First-principles data

| crystal | symmetry | method | remark | result |
|---|---|---|---|---|
| AlGa₈Ni₆ | R-3, no. 148 | MACE-MPA-0 (machine-learned potential) | - | elastic modulus C44 60.66 GPa; νH 0.273; isotropic aggregate VP 5.421 km/s; shear sound speed (polycrystalline) 3.030 km/s; Debye temperature from elastic constants 415.4 K |
| Mg2Al3B10 | P6/mmm | MACE-MPA-0 (machine-learned potential) | - | elastic modulus C44 47.19 GPa; νH 0.313 |
| Co₃Cu₄Ni₃ | P3m1, no. 156 | MACE-MPA-0 (machine-learned potential) | - | elastic modulus C44 53.86 GPa; νH 0.315 |
| CaO₈V₂Zr | I-4m2, no. 119 | BEEF-vdW | - | elastic modulus C44 41.28 GPa; νH 0.324; isotropic aggregate VP 7.103 km/s; shear sound speed (polycrystalline) 3.627 km/s; Debye temperature from elastic constants 513.3 K |
| Ca₂Ge₄Pd₃Rh | P-4m2, no. 115 | PET-OMat-S (machine-learned potential) | - | elastic modulus C44 32.46 GPa; νH 0.368 |
| Ta2NbMo3 | P4/mmm | PET-OMat-S (machine-learned potential) | - | elastic modulus C44 41.39 GPa; νH 0.378; isotropic aggregate VP 4.929 km/s; shear sound speed (polycrystalline) 2.185 km/s; Debye temperature from elastic constants 286.3 K |
| FeNbRu₂ | P4/mmm, no. 123 | SevenNet-l3i5 (machine-learned potential) | - | elastic modulus C44 88.77 GPa; νH 0.406; isotropic aggregate VP 5.923 km/s; shear sound speed (polycrystalline) 2.358 km/s; Debye temperature from elastic constants 325.9 K |
| BiC₂Sc₄ | R-3m, no. 166 | PET-MAD-S 1.6 (machine-learned potential) | - | elastic modulus C44 33.78 GPa; νH 0.213 |
| Au3AgSn3 | R-3 | PET-OMat-S (machine-learned potential) | - | elastic modulus C44 7.24 GPa; νH 0.413; isotropic aggregate VP 2.522 km/s; shear sound speed (polycrystalline) 0.970 km/s; Debye temperature from elastic constants 112.7 K |
| Ga₃Ni₂Ru | P4/mmm, no. 123 | MACE-MPA-0 (machine-learned potential) | - | elastic modulus C44 70.64 GPa; νH 0.343; isotropic aggregate VP 5.152 km/s; shear sound speed (polycrystalline) 2.520 km/s; Debye temperature from elastic constants 358.8 K |
| Co₂Fe₃Mn₃Ni₂ | P4mm, no. 99 | PET-OMat-S (machine-learned potential) | - | elastic modulus C44 132.9 GPa; νH 0.162 |
| NTaV | P3m1, no. 156 | PET-OMat-S (machine-learned potential) | - | elastic modulus C44 65.13 GPa; νH 0.328; isotropic aggregate VP 5.628 km/s; shear sound speed (polycrystalline) 2.849 km/s; Debye temperature from elastic constants 413.4 K |
| Pt₂ScSi₂ | P4/nmm, no. 129 | PET-OMat-S (machine-learned potential) | - | elastic modulus C44 51.71 GPa; νH 0.381; isotropic aggregate VP 4.617 km/s; shear sound speed (polycrystalline) 2.023 km/s; Debye temperature from elastic constants 267.4 K |
| BaAu3Bi3 | P63/m | PET-MAD-S 1.6 (machine-learned potential) | - | elastic modulus C44 16.35 GPa; νH 0.356; isotropic aggregate VP 2.328 km/s; shear sound speed (polycrystalline) 1.100 km/s; Debye temperature from elastic constants 120.4 K |
| AsCdSbSn | R3m, no. 160 | PET-OMat-S (machine-learned potential) | - | elastic modulus C44 9.12 GPa; νH 0.325; isotropic aggregate VP 3.235 km/s; shear sound speed (polycrystalline) 1.646 km/s; Debye temperature from elastic constants 171.3 K |
| CdS₃Se₂Zn₄ | I-4m2, no. 119 | PET-OMat-S (machine-learned potential) | - | elastic modulus C44 35.16 GPa; νH 0.308; isotropic aggregate VP 4.556 km/s; shear sound speed (polycrystalline) 2.398 km/s; Debye temperature from elastic constants 282.3 K |
| MoRh8 | I4/mmm | MACE-MPA-0 (machine-learned potential) | - | elastic modulus C44 179.9 GPa; largest normal-mode wavenumber at the simulation cell's Brillouin-zone center 208.7 cm-1; νH 0.277; isotropic aggregate VP 6.300 km/s; shear sound speed (polycrystalline) 3.497 km/s; Debye temperature from elastic constants 477.0 K |
| WIr2Al | P4/mmm | PET-MAD-S 1.6 (machine-learned potential) | - | elastic modulus C44 169.1 GPa; νH 0.238; isotropic aggregate VP 4.996 km/s; shear sound speed (polycrystalline) 2.928 km/s; Debye temperature from elastic constants 398.7 K |
| Co5Pt3Pd2 | P4/mmm | EAM (force field) | - | elastic modulus C44 96.89 GPa; νH 0.361 |
| AsCuGa₂Te₂ | F222, no. 22 | DFT-PBEsol | doubtful: it relaxed to a cell whose proportions differ from the given one's by over 8% | elastic modulus C44 38.57 GPa; νH 0.291; isotropic aggregate VP 4.146 km/s; shear sound speed (polycrystalline) 2.253 km/s; Debye temperature from elastic constants 254.1 K |
| WAlN2 | P3m1 | PET-OMAD-S (machine-learned potential) | - | elastic modulus C44 65.70 GPa; νH 0.357; isotropic aggregate VP 6.231 km/s; shear sound speed (polycrystalline) 2.941 km/s; Debye temperature from elastic constants 442.2 K |
| Co₂NiW | I4/mmm, no. 139 | SevenNet-0 (machine-learned potential) | - | elastic modulus C44 120.0 GPa; νH 0.366; isotropic aggregate VP 5.147 km/s; shear sound speed (polycrystalline) 2.367 km/s; Debye temperature from elastic constants 348.3 K |
| AlAs₃In₄N₂ | R3m, no. 160 | PET-OMat-S (machine-learned potential) | - | elastic modulus C44 22.33 GPa; νH 0.325; Vickers hardness predicted by an empirical model 3.945 GPa; isotropic aggregate VP 4.293 km/s; shear sound speed (polycrystalline) 2.188 km/s; Debye temperature from elastic constants 258.6 K |
| CrMo₅N₈W₂ | P3m1, no. 156 | PET-OMat-S (machine-learned potential) | - | elastic modulus C44 190.5 GPa; νH 0.252 |
| In₆LaNi₄ | I-42m, no. 121 | PET-OMat-S (machine-learned potential) | - | elastic modulus C44 44.89 GPa; νH 0.282; isotropic aggregate VP 4.251 km/s; shear sound speed (polycrystalline) 2.342 km/s; Debye temperature from elastic constants 286.2 K |
| C₂In₃S₂Sc | R-3m, no. 166 | PET-OMat-S (machine-learned potential) | - | elastic modulus C44 48.42 GPa; largest normal-mode wavenumber at the simulation cell's Brillouin-zone center 497.4 cm-1; Sc₂CS–In₂CS mixing energy (R-3m endmembers as reference) 31.27 meV/atom; νH 0.260; isotropic aggregate VP 5.553 km/s; shear sound speed (polycrystalline) 3.163 km/s |
| HfN₂Sc | R-3m, no. 166 | PET-OMat-S (machine-learned potential) | - | elastic modulus C44 163.9 GPa; νH 0.211; isotropic aggregate VP 6.948 km/s; shear sound speed (polycrystalline) 4.206 km/s; Debye temperature from elastic constants 611.7 K |
| Al₅Sc₂Zr | I4/mmm, no. 139 | SevenNet-0 (machine-learned potential) | - | elastic modulus C44 42.69 GPa; νH 0.358; isotropic aggregate VP 6.059 km/s; shear sound speed (polycrystalline) 2.849 km/s; Debye temperature from elastic constants 361.1 K |
| Y₂Zn₃Zr | P-3m1, no. 164 | PET-OMAD-S (machine-learned potential) | - | elastic modulus C44 25.36 GPa; νH 0.318; isotropic aggregate VP 4.226 km/s; shear sound speed (polycrystalline) 2.184 km/s; Debye temperature from elastic constants 267.0 K |
| Au₅Co | P4/mmm, no. 123 | EAM (force field) | - | elastic modulus C44 49.24 GPa; νH 0.408; isotropic aggregate VP 3.463 km/s; shear sound speed (polycrystalline) 1.367 km/s; Debye temperature from elastic constants 183.0 K |
| Ag₂AuPt | P-6m2, no. 187 | MACE-MPA-0 (machine-learned potential) | - | elastic modulus C44 25.99 GPa; νH 0.367; isotropic aggregate VP 3.516 km/s; shear sound speed (polycrystalline) 1.612 km/s; Debye temperature from elastic constants 209.8 K |
| AuHf₄N₂Zn | P-6m2, no. 187 | PET-MAD-S 1.6 (machine-learned potential) | - | elastic modulus C44 75.38 GPa; νH 0.268; isotropic aggregate VP 4.381 km/s; shear sound speed (polycrystalline) 2.466 km/s; Debye temperature from elastic constants 326.9 K |